DFT results

| Crystal | Case | Theory | Remark | IR intensity gained per cell (single-line equivalent at equal height) [km/mol] |
|---|---|---|---|---|
| α-cristobalite SiO2(101) with 4.9 single silanols per nm² | gain peak (mostly the O-H stretch of hydrogen-bonded OH bonded to Si) in the infrared difference spectrum (after less before, reacting groups only, field normal to the surface, 20 cm-1 line width) of the step O-MoOCl3* + NH3 → O-MoOCl2(NH2)* + HCl (earlier: MoOCl4 binds at O-H and loses Cl as HCl), 1.6 nm² cell | r2SCAN+rVV10 | not checked against measurements; the product may have lower forms | 300 |